Computed values

According to r2SCAN+U, A-site-ordered spinel LiFeCr₄O₈ (remark: the magnetic order is undecided) has a largest local moment of 3.80 μ_B, a magnetic polarization J of 0.08 T and a ferromagnetic stabilization energy relative to the lowest competing magnetic order of -90 meV per magnetic atom. In experiments on Li0.5Fe0.5Cr2O4 (alloy, spinel, F-43m), the saturation moment per atom is 0.0143 μB (0 K).